Computed values

Formula; Space group; Case; Theory; Remark; Result
Ir atom inserted into amorphous SrTiO3; -; for q = +1, averaged over cells with only the lowest-energy site of each counted; r2SCAN; a learned potential made the glass; "Bader charge of Ir 0.50 e; net spin moment 0.0 μB"
orthorhombic ZrSi2; Cmcm; iridium hopping between interstitial positions, c < a < b setting; r2SCAN; -; "Bader charge of Ir (in the lowest state) -2.99 e; magnetic moment of Ir (in the lowest state) 0 μB; relaxation volume (in the lowest state) 18.1 Å³; shortest Ir-Si distance (in the lowest state) 2.31 Å; shortest Ir-Zr distance (in the lowest state) 2.95 Å"
Ir atom inserted into amorphous AlN; -; for q = +1, averaged over cells with only the lowest-energy site of each counted; r2SCAN; a learned potential made the glass; "Bader charge of Ir -0.39 e; net spin moment 0.7 μB"
Ir atom inserted into amorphous Na2Si2O5; -; charge: +2, configurational average over supercells; r2SCAN; a learned potential made the glass; "Bader charge of Ir (at the transition state of migration) 0.92 e; net spin moment (at the transition state of migration) 1 μB; distance from Ir to its nearest atom (at the transition state of migration) 1.94 Å; strain energy of the glass (at the transition state of migration) 5.11 eV"